Simulation summary

optPBE-vdW predicts that hexagonal LaCuPb (P6<sub>3</sub>mc) has a N(E) within ~0.2 eV of E<sub>F</sub> of 0.208 states/eV per atom.
DFT-PBEsol predicts that MoZn2Ga (P4/mmm) has an average volume per atom of 14 Å^3/atom.
r2SCAN+rVV10 predicts that tetragonal HfNi<sub>2</sub>Si<sub>2</sub> (I4/mmm) has a formation energy from the elements of -0.8 eV/atom.
r2SCAN+SOC predicts that tetragonal Hf<sub>2</sub>Ge (I4/mcm) has an average volume per atom of 19 Å^3/atom.
DFT-PBEsol gives half-Heusler ZrRhSb an average volume per atom of 20 Å^3/atom.
DFT-PBEsol gives monoclinic Lu<sub>4</sub>S<sub>4</sub>TeSe (C2/m) (with the lattice vectors of Y<sub>4</sub>S<sub>4</sub>TeSe) (remark: without LO-TO splitting) a highest-frequency Γ mode without LO–TO splitting of 301 1/cm.
r2SCAN+D3(BJ)-ATM predicts that trigonal Cs<sub>6</sub>OPo<sub>2</sub> (P-3m1) has a lowest ω<sub>opt</sub>(Γ) (< 0 if imaginary) of 26.29 1/cm, a mean high-frequency relative permittivity of 4.343 and a direction-averaged n(0) of 2.084.
SevenNet-l3i5 (machine-learned potential) gives monoclinic B<sub>2</sub>S<sub>2</sub>Te<sub>9</sub> (C2) (remark: doubtful: it includes the strain energy of another functional's geometry) a formation energy from the elements of 0.2 eV/atom.